Computed values

rev-vdW-DF2 predicts that the band of the antisymmetric Si-Cl stretch of Cl bonded to Si (one mode per cell) at the reacting site after the step Si-H* + Si(nPr)Cl3 → Si-Si(nPr)Cl2* + HCl on H–Si(100)(2×1) with one Si–H bond per dimer atom (simulation cell of 1.2 nm²) (remark: the product may have lower forms) has an average length of the stretching bonds of 2.087 Å. r²SCAN+rVV10 gives the band of the C-C stretch of CH3 bonded to C (mixed with the rock of CH3 bonded to C; 2 modes per cell) at the reacting site after the step O-H* + Mo(NtBu)2(NMe2)2 → O-Mo(NtBu)2(NMe2)* + HNMe2 on hydroxylated α-cristobalite SiO2(101) (single silanols, 4.9 OH/nm²) (simulation cell of 1.6 nm²) (remark: the product may have lower forms) an average length of the stretching bonds of 1.532 Å, a Cartesian interatomic force constant along the bond of 16.0 eV/Å² and an assigned motion's contribution to the vibrational band of 50 %.